First-principles data

bare Ru(0001), dicobalt hexacarbonyl tert-butylacetylene adsorbed, 1.01 nm² cell, gas at 10 Pa by transition-state theory on r²SCAN+rVV10 (remark: the adsorbed molecule has a nearly broken bond) → log10 θ_eq of the intact molecule at 250 °C, neglecting reactions 0.0
model Ru native oxide: disordered RuO2 overlayer on Ru(0001), 3.8 OH per nm², tricarbonyl(trimethylenemethane)ruthenium adsorbed on a full inhibitor layer of acetic acid (bound by AcOH + OH* → C2H3O2* + H2O; 3.8 per nm²), less one molecule per cell,, 1.57 nm² cell, gas at 10 Pa by transition-state theory on r²SCAN+rVV10 (remark: not checked against measurements; one patch of a glass that a learned potential made; the reference layer relaxed to a lower form; with estimated vibrations) → log10 θ_eq of the intact molecule at 250 °C, neglecting reactions -6.6
amorphous TiO2 with 4.1 OH per nm², 3-hexyne adsorbed, 1.46 nm² cell, gas at 10 Pa by transition-state theory on HSE06-D3(BJ)//r²SCAN+rVV10 (remark: not checked against measurements; one patch of a glass that a learned potential made) → log10 θ_eq of the intact molecule at 250 °C, neglecting reactions -3.3
4H-SiC(0001) slab with every top-layer silicon atom terminated by one OH group, aniline adsorbed, 0.98 nm² cell, gas at 10 Pa by transition-state theory on rev-vdW-DF2//r²SCAN+rVV10 (remark: not checked against measurements; on the hexagonally stacked one of this polytype's two terraces) → log10 θ_eq of the intact molecule at 250 °C, neglecting reactions -8.3
clean Mo(110), bis(ethylbenzene)molybdenum adsorbed on a full inhibitor layer of butanethiol (bound by BuSH → C4H9S* + ½ H2; 5.9 per nm²), less one molecule per cell,, 1.54 nm² cell, gas at 10 Pa by transition-state theory on r²SCAN+rVV10 (remark: not checked against measurements; a structure isn't fully relaxed; with estimated vibrations) → log10 θ_eq of the intact molecule at 250 °C, neglecting reactions -9.2
bare TiN(100), MoOCl4 adsorbed on a full inhibitor layer of ethanol (bound by EtOH → C2H5O* + ½ H2; 6.7 per nm²), less one molecule per cell,, 1.78 nm² cell, gas at 10 Pa by transition-state theory on optB88-vdW//r²SCAN+rVV10 (remark: not checked against measurements; with estimated vibrations) → log10 θ_eq of the intact molecule at 400 °C, neglecting reactions 0.0
clean Cu(111), trimethylaluminium adsorbed on a full inhibitor layer of butanethiol (bound by BuSH → C4H9S* + ½ H2; 6.1 per nm²), less one molecule per cell,, 1.48 nm² cell, gas at 10 Pa by transition-state theory on optB88-vdW//r²SCAN+rVV10 (remark: not checked against measurements; with estimated vibrations) → log10 θ_eq of the intact molecule at 250 °C, neglecting reactions -7.6
amorphous HfO2 surface bearing 6.7 OH groups per nm², HfI4 adsorbed on a full inhibitor layer of acetylacetone (enol) (bound by Hacac + OH* → C5H7O2* + H2O; 3.3 per nm²), less one molecule per cell,, 1.19 nm² cell, gas at 10 Pa by transition-state theory on r²SCAN+rVV10 (remark: not checked against measurements; one patch of a glass that a learned potential made; with estimated vibrations) → log10 θ_eq of the intact molecule at 250 °C, neglecting reactions -1.2
clean Pt(111), MoCl5 adsorbed on a full inhibitor layer of acetylacetone (enol) (bound by Hacac → C5H7O2* + ½ H2; 2.4 per nm²), less one molecule per cell,, 1.67 nm² cell, gas at 10 Pa by transition-state theory on rev-vdW-DF2//r²SCAN+rVV10 (remark: not checked against measurements; its electronic state is in doubt; with estimated vibrations) → log10 θ_eq of the intact molecule at 400 °C, neglecting reactions 0.0
amorphous Al2O3 surface bearing 7.2 OH groups per nm², MoO2Cl2 adsorbed on a full inhibitor layer of acetylacetone (enol) (bound by Hacac + OH* → C5H7O2* + H2O; 3.6 per nm²), less one molecule per cell,, 1.11 nm² cell, gas at 10 Pa by transition-state theory on rev-vdW-DF2//r²SCAN+rVV10 (remark: not checked against measurements; it binds more strongly between the inhibitors; one patch of a glass that a learned potential made; rates may be too high at low temperature; the slab has a lower form; with estimated vibrations) → log10 θ_eq of the intact molecule at 400 °C, neglecting reactions -11.1
methylated amorphous SiO2 with 2.8 Si-CH3/nm² and 1.4 OH/nm² (model of SiOCH), RuO4 adsorbed on a full inhibitor layer of acetic acid (bound by AcOH + OH* → C2H3O2* + H2O; 0.7 per nm²), 1.45 nm² cell, gas at 10 Pa by transition-state theory on rev-vdW-DF2//r²SCAN+rVV10 (remark: not checked against measurements; one patch of a glass that a learned potential made; the slab may have a lower form; with estimated vibrations) → log10 θ_eq of the intact molecule at 250 °C, neglecting reactions -7.8
clean W(110), bis(tert-butylimido)bis(dimethylamido)molybdenum adsorbed on a full inhibitor layer of acetic acid (bound by AcOH → C2H3O2* + ½ H2; 7.4 per nm²), less one molecule per cell,, 1.48 nm² cell, gas at 10 Pa by transition-state theory on r²SCAN+rVV10 (remark: not checked against measurements; with estimated vibrations) → log10 θ_eq of the intact molecule at 250 °C, neglecting reactions -10.8
amorphous Si3N4 with 4.3 NH2 and 4.3 NH per nm², tricarbonyl(trimethylenemethane)ruthenium adsorbed on a full inhibitor layer of butanoic acid (bound by nPrCOOH + NH2* → C4H7O2* + NH3; 4.3 per nm²), less one molecule per cell,, 1.16 nm² cell, gas at 10 Pa by transition-state theory on rev-vdW-DF2//r²SCAN+rVV10 (remark: not checked against measurements; one patch of a glass that a learned potential made; the slab has a lower form; with estimated vibrations) → log10 θ_eq of the intact molecule at 250 °C, neglecting reactions -9.3
bare Co(0001), bis(ethylcyclopentadienyl)ruthenium adsorbed on a full inhibitor layer of aniline (bound by aniline → C6H6N* + ½ H2; 2.0 per nm²), less one molecule per cell,, 1.47 nm² cell, gas at 10 Pa by transition-state theory on r²SCAN+rVV10 (remark: not checked against measurements; with estimated vibrations) → log10 θ_eq of the intact molecule at 250 °C, neglecting reactions -3.2
Cu2O(100) with 5.6 bridging OH per nm² (a model of copper's native oxide), bis(2,4-dimethylpentadienyl)ruthenium adsorbed, 1.43 nm² cell, gas at 10 Pa by transition-state theory on rev-vdW-DF2//r²SCAN+rVV10 (remark: not checked against measurements) → log10 θ_eq of the intact molecule at 250 °C, neglecting reactions -7.6
amorphous MoO3 slab with a surface OH density of 4.1 per nm², modeling the native oxide on molybdenum, trichloro(cyclopentadienyl)hafnium adsorbed, 1.46 nm² cell, gas at 10 Pa by transition-state theory on r²SCAN+rVV10 (remark: not checked against measurements; one patch of a glass that a learned potential made) → log10 θ_eq of the intact molecule at 250 °C, neglecting reactions -4.3
amorphous Ta2O5 with 4.7 OH per nm², MoOCl4 adsorbed, 1.27 nm² cell, gas at 10 Pa by transition-state theory on r²SCAN+rVV10 (remark: not checked against measurements; includes a surface proton's move; one patch of a glass that a learned potential made; the slab has a lower form) → log10 θ_eq of the intact molecule at 250 °C, neglecting reactions 0.0
hydroxylated monoclinic ZrO2(-111) with 4.5 bridging OH nm⁻², tetrakis(dimethylamido)zirconium adsorbed on a full inhibitor layer of acetic acid (bound by AcOH + OH* → C2H3O2* + H2O; 4.5 per nm²), less one molecule per cell,, 1.33 nm² cell, gas at 10 Pa by transition-state theory on optB88-vdW//r²SCAN+rVV10 (remark: not checked against measurements; with estimated vibrations) → log10 θ_eq of the intact molecule at 250 °C, neglecting reactions -6.1